Compound  Case  Theory  Remark  Result
free-standing (001) slab of polar orthorhombic (Pca21) ZrO2 with 6 cation layers  polar c axis, 1×2 supercell, 2 OH⁻ adsorbed on the positive surface and as many H⁺ on the negative surface per 53 Å² cell  r2SCAN+rVV10  not checked against measurements  average metal–oxygen bond distance for O bonded to 2 cations at the negatively poled surface 2.02 Å; average Bader charge of O bonded to 2 cations at the negative polar face -1.26 e; average metal–oxygen bond distance for O bonded to 3 cations at the negatively poled surface 2.17 Å; average Bader charge of O bonded to 3 cations at the negative polar face -1.33 e; average metal–oxygen bond distance for O bonded to 4 cations at the negatively poled surface 2.24 Å; average Bader charge of O bonded to 4 cations at the negative polar face -1.36 e
unsupported 8-cation-layer Hf0.5Zr0.5O2 (110) slab cleaved from the monoclinic P21/c phase  clean slab, biaxial strain ε = +1.5%, Hf planes alternating with Zr planes  r2SCAN+rVV10  not checked against measurements  ⟨M–O⟩ bond length of 2-coordinated O at the higher-vacuum-level termination 1.98 Å; avg. O Bader charge (bound to 2 cations, higher-E_vac face) -1.25 e; ⟨M–O⟩ bond length of 3-coordinated O at the higher-vacuum-level termination 2.12 Å; avg. O Bader charge (bound to 3 cations, higher-E_vac face) -1.31 e